Simulation summary

## cubic double perovskite strontium aluminum niobate, Cd on the Nb site, substitution level 1/4
WC results
remark: doubtful: it includes the strain energy of another functional's geometry
energy of substitution: 12.04 eV